DFT results

According to GGA-PBEsol, orthorhombic Tl$_2$Cu$_2$GeTe$_4$ in No. 42 (remark: without LO-TO splitting) has a top zone-centre optical mode of 210 1/cm.

At the r2SCAN+SOC level, a trigonal Ir$_2$Rh(0001) slab in No. 164 (6.6 Å thick) shows a surface energy per unit area of 2.4 J/m^2.